PBEsol predicts that the (001) surface of ZrAg6Al2 (I4/mmm) has a work function of 4.4 eV.